Simulation summary

## W4MoN5 (P-6m2), +3% uniaxial strain along [0001]
DFT (PBEsol) results
calculated bandgap energy: 0.00 eV